[r²SCAN] cubic Y2O3 [Ia-3, #206], hafnium–nitrogen complex (HfY–NO), charge -1, C1 symmetry, local vibrational mode: the only one, mainly a stretch of Hf-N (remark: its lab check passed, but had no case like this): harmonic wavenumber = 722 cm-1, harmonic wavenumber (¹⁵N in place of ¹⁴N at the defect's N) = 704 cm-1
[rev-vdW-DF2] Q³ α-cristobalite SiO2(101) surface (4.9 SiOH nm⁻²), band of the O-H stretch of weakly hydrogen-bonded OH bonded to Si (one mode per cell) at the reacting site before the step O-SiMe3* + SiH(NMe2)3 → O-SiH(NMe2)2* + SiMe3(NMe2) (earlier: SiMe3(NMe2) binds at O-H and loses NMe2 as HNMe2), A_cell = 1.6 nm² (remark: such values missed their lab check in r2SCAN+rVV10): harmonic wavenumber = 3535 cm-1
[RPBE at r2SCAN's lattice] wurtzite GaN [P63mc], P on N's site next to a vacancy of N, charge 0, Cs symmetry, local vibrational mode: the 3rd highest of 3, in a phonon gap (remark: its lab check passed, but had no case like this): harmonic wavenumber = 442 cm-1
[GGA-PBEsol] clean (110) surface of molybdenum, band of the symmetric stretch of H bonded to Mo and Si (mixed with the antisymmetric stretch of H bonded to Mo and Si; 2 modes per cell) at the reacting site before the step SiH3* → SiH2* + H* (earlier: SiH4 dissociates at its bond to H), A_cell = 1.1 nm² (remark: such values missed their lab check in r2SCAN+rVV10): harmonic wavenumber (intensity-weighted mean) = 1533 cm-1
[r²SCAN] zinc-blende GaAs [F-43m], C on As's site next to a vacancy of As, charge +2, Cs symmetry, local vibrational mode: the 3rd highest of 3, mainly a stretch of Ga-C: harmonic wavenumber = 512 cm-1, harmonic wavenumber (64-site cell, one k-point) = 499 cm-1, harmonic wavenumber (¹³C in place of ¹²C at the defect's C) = 493 cm-1
[r2SCAN+rVV10] clean (110) surface of tungsten, band of the C-C stretch of CH bonded to two C and W (the 2nd highest in wavenumber of 3 such; one mode per cell) at the reacting site after the step aniline → NHPh* + H* (aniline dissociates at a bond to H), A_cell = 1.1 nm² (remark: such values missed their lab check in r2SCAN+rVV10; the product may have lower forms): harmonic wavenumber = 1292 cm-1, harmonic wavenumber with D in place of H = 1273 cm-1
[rev-vdW-DF2] hydroxylated monoclinic HfO2(-111), with 2.3 terminal OH and 2.3 bridging OH per nm², band of the C-H stretch of CH bonded to two C and Ru (5 modes per cell) at the reacting site after the step O-H* + RuCp2 → O-Ru(C5H5)* + CpH, 1.3 nm² cell (remark: such values missed their lab check in r2SCAN+rVV10; the product may have lower forms): harmonic wavenumber (intensity-weighted mean) = 3148 cm-1
[r2SCAN+rVV10] clean adatom-bearing Si(111)-2×2, band of the antisymmetric deformation of GeH3 bonded to Si (4 modes per cell) at the reacting site after the step Ge2H6(g) → GeH3* + GeH3* (at an adatom and the nearest rest atom (bare Si and bare Si)), A_cell = 1.5 nm² (remark: the product may have lower forms): harmonic wavenumber (intensity-weighted mean) = 874 cm-1, harmonic wavenumber with D in place of H = 621 cm-1
[r2SCAN+rVV10] zincblende ZnS(110) surface with one H2S adsorbed per surface Zn atom and 1/3 of the molecules dissociated to SH + H, band of the rock of SH2 bonded to Zn (mixed with the wag of SH2 bonded to Zn; 3 modes per cell) at the reacting site before the step S-H* + MoO2Cl2 → S-MoO2Cl* + HCl, A_cell = 1.2 nm²: harmonic wavenumber (intensity-weighted mean) = 601 cm-1, harmonic wavenumber with D in place of H = 431 cm-1
[r²SCAN] cubic BAs [F-43m, #216], carbon–silicon complex (CAs–SiB), charge 0, C3v symmetry, local vibrational mode: the 9th highest of 9, shared by the defect's C and Si, in a phonon gap (remark: its lab check passed, but had no case like this): harmonic wavenumber = 384 cm-1, harmonic wavenumber (¹³C in place of ¹²C at the defect's C) = 381 cm-1, harmonic wavenumber (³⁰Si in place of ²⁸Si at the defect's Si) = 377 cm-1
[rev-vdW-DF2] β-Si3N4(0001) covered with NH2 (6.0 nm⁻²) and NH (6.0 nm⁻²), band of the twist of NH2 bonded to Hf and Si (mixed with the rock of NH2 bonded to Hf and Si; the 3rd highest in wavenumber of 3 such; one mode per cell) at the reacting site after the step N-H* + HfBr4 → N-HfBr3* + HBr, A_cell = 1.5 nm² (remark: such values missed their lab check in r2SCAN+rVV10; the product may have lower forms; less sure, as it couples to atoms that were held): harmonic wavenumber = 683 cm-1
[r2SCAN+rVV10] clean (111) surface of iridium, loss peak (mostly the C-H stretch of CH3 bonded to N; the 2nd highest in wavenumber of 3 such) in the infrared difference spectrum (after less before, reacting groups only, field normal to the surface, 20 cm-1 line width) of the step NMe2* + H* → HNMe2 (earlier: HNMe2 dissociates at a bond to H), A_cell = 1.0 nm² (remark: such values missed their lab check in r2SCAN+rVV10; the product may have lower forms): harmonic wavenumber = 2864 cm-1